Computed values

Crystal	System	Theory	Remark	Result
a-HfO2 (6.7 F/nm²)	C atom (bonded to 3 H and Si; one of 3 alike) of intact adsorbed SiHMe3, adsorption density 0.84 nm⁻²	HSE06 ΔSCF on r2SCAN+rVV10 geometries	not checked against measurements; one small patch, and a learned potential made the glass; the surface is metastable, as it has a lower form	core-level C 1s binding-energy shift (relative to C bonded to 3 H and Si in gaseous SiHMe3) -0.01 eV
monoclinic (P21/c) Hf0.5Zr0.5O2 with Ge on 6.25% of the cation sites and Ce on 6.25% of the cation sites	stress-free, one quasi-random Hf14Zr14Ge2Ce2O64 cell	r2SCAN+rVV10	-	density 7.741 g/cm³; effective polar phonon frequency 330 cm-1
amorphous In-Ga-Zn oxide (In:Ga:Zn = 1:1:4)	O atom (neighbours Zn at 1.96 Å (which has 4 O), Zn at 2.00 Å (4 O), In at 2.13 Å (5 O), In at 2.19 Å (5 O)), defect-free, quenched sample 5, 1 eV broadening, energy scale calibrated to ZnO's measured peak	r2SCAN with half a core hole	such values missed their lab check; a learned potential made the glass	onset of the O K-edge absorption (where the cross-section reaches 0.25 Mb) 531.59 eV; centroid of the O K-edge absorption (over 528 to 548 eV) 538.73 eV; peak energy of the O K-edge absorption (1st of 3 peaks) 533.7 eV; peak energy of the O K-edge absorption (2nd of 3 peaks) 538.5 eV; peak energy of the O K-edge absorption (3rd of 3 peaks) 545.7 eV
reaction Co(acac)2* → Co(acac)* + acac* on Co/Si-terminated CoSi(100) precovered with 10.2 H per nm²	1.56 nm² cell, acac: acetylacetonate	RPBE//rev-vdW-DF2	DFT didn't follow the whole path	energy of the transition state relative to the gas-phase reactant 2.45 eV